Computed values

formula, space group, case, functional, remark, result
RuIrGa2, P4/mmm, on the lattice of RuNiGa2, GGA-PBEsol, -, N(EF) 0.418 states/eV per atom; mean carrier speed at the Fermi energy 5.303 10⁵ m/s
antiperovskite Ca3SnO, Pm-3m, "+2.25% uniaxial strain along [001], other dimensions held", CHGNet 0.3.0+D3(BJ) (machine-learned potential), without LO-TO splitting, ω_max(Γ) 193 cm-1
ZrMoSi4, P2, -, r²SCAN, -, mean atomic volume 14.8 A^3/atom
cristobalite-like BPO4, -, "biaxial ε∥ = +2.25%, (001) plane", LDA, -, calculated direct band gap 7.341 eV